Computed values

Within LDA, trigonal ordered MoS<sub>0.5</sub>Se<sub>1.5</sub> (space group P3m1) (+2% biaxial strain in the (0001) plane) is found to have a calculated band gap of 0.5 eV. Experiment gives Lu2O3 (Ia-3) a band gap of 5.5 eV. hexagonal Lu<sub>2</sub>O<sub>3</sub> was studied in GW (G₀W₀@PBE) (remark: doubtful), where its calculated band gap equals 4.2 eV. Within PBE, monoclinic Ni<sub>3</sub>Pt<sub>5</sub>Ge<sub>2</sub>Si<sub>6</sub> (space group Pm) (-2.4% uniaxial strain along [100]) is found to have a calculated band gap of 0.0 eV. When TiBaO3 (Pm-3m) is measured, the band gap is 3.41 eV (thermal gap from high-temperature equilibrium conductivity (above 600 C), conductivity minimum vs PO2). Within PBE0, cubic TiBaO<sub>3</sub> is found to have a calculated band gap of 3.9 eV. Within PBEsol, CSiO4 (space group F-43m) is found to have a calculated band gap of 5.8 eV. monoclinic GeCSe<sub>4</sub> (space group C2/m) was studied in AM05, where its calculated band gap equals 0.4 eV. orthorhombic ordered Ge<sub>0.5</sub>Si<sub>0.5</sub>O<sub>2</sub> (space group Cmmm) was studied in HSE06@PBE, where its calculated band gap equals 5.0 eV. Within PBE, orthorhombic MgMn<sub>2</sub>Se<sub>3</sub> (magnesium manganese selenide) (space group Cmcm) (+3% biaxial strain in the (001) plane) is found to have a calculated band gap of 0.7 eV. Within HSE06@PBE, monoclinic ordered GeS<sub>0.2</sub>Te<sub>0.8</sub> (space group Cm) is found to have a calculated band gap of 0.8 eV. monoclinic intermetallic PtNi<sub>6</sub> (space group C2/m) (spins alternating (010) planes) was studied in LDA, where its calculated band gap equals 0.0 eV. Sn3GeSi2N8 (space group C2) (-0.8% uniaxial strain along [010]) was studied in HSE06@PBE, where its calculated band gap equals 2.1 eV. monoclinic ordered Ge<sub>0.25</sub>Si<sub>0.75</sub>O<sub>2</sub> (space group C2) (+1% biaxial strain in the (100) plane) was studied in HSE06@PBE, where its calculated band gap equals 6.9 eV.